We ran PBEsol on r2SCAN geometries on substitutional Rh solute on the Ru site at the (0001) deformation fault (I2) in Ru (P6_3/mmc, No. 194) (remark: not checked against measurements) and found that its segregation energy (on the site nearest the fault plane, negative if bound) is -0.148 eV. We ran HSE06 on r2SCAN geometries on Pb_Si at the ESF on the (111) plane in SiC (F-43m, No. 216) (charge 0) (remark: not checked against measurements) and found that its segregation energy (on the site nearest the fault plane, negative if bound) is 0.051 eV and its segregation energy (on the lowest site near the fault, negative if bound) is -0.045 eV.